| compound | system | theory | remark | result |
|---|---|---|---|---|
| a C dangling bond (backed by three Si) near the interface of Al2O3 on 4H-SiC(0001) | 0.9 Å into the 4H-SiC from interface 2, the C face, (000-1), of 4H-SiC against Al2O3, total charge +1, reaction: C-H → bare C + H in a nearby bond | DFT-r2SCAN | one path at one site in one model; the bonds that change differ from those named; the same calculation in HSE06 missed its lab check | Ea,rev 2.43 eV |
| surface-hydroxylated (0001) α-Al2O3 (areal density of bridging OH = 15.3 nm⁻²) | C atom (in CH2Al; bonded to 2 H and Al) of the adsorbed product of the step O-AlMe2* → O-Al(CH2)* + CH4 (earlier: AlMe3 monomer binds at O-H and loses Me as CH4), surface coverage 0.73 nm⁻² | r2SCAN on r2SCAN+rVV10 geometries | the product may have lower forms | ground-state QTAIM charge of C -1.25 e; C Bader charge (core-hole state, incl. hole charge) -1.55 e; extra electrons in the adsorbate's Bader volumes with the core hole relative to the ground state (overestimate of charge transfer) 0.20 |